Computed values

Calculations on Ni2Ge in P6_3/mmc with r²SCAN yield a formation energy of -0.2 eV per atom. When Ni2Ge (Pnma) is measured, the formation enthalpy is -26.3 kcal/mol (298 K).

Calculations on GaLuO3 in P6_3cm with r2SCAN, without spin-orbit coupling, over all directions yield an electron effective mass m* of 0.38 m_0.

Calculations on IrY6O12 in R-3 with r²SCAN yield a formation energy of -3.3 eV per atom.

With r²SCAN, we obtain for SnAl2Ti5 in I4/mmm (remark: the magnetic order is undecided) a maximum atomic magnetic moment μ_max of 0.37 μ_B, a net magnetization of 0.00 T, a magnitude of the spin polarisation of the Fermi-level density of states of 0.00 % and a min(E_non-FM) − E_FM of -3 meV per magnetic atom.